DFT results

Na$_3$BaLaO$_4$ [P2$_1$/m]
functional: r2SCAN
cohesive energy E$_c$: 4.57 eV atom⁻¹